When CdHg3Sb4As4 (R3m) is calculated with HSE06, the density of states within about 0.4 eV of the Fermi level is 0.322 states/eV per atom. When GaSbTa2O8 (#3) is calculated with r2SCAN, the calculated band gap is 2.32 eV.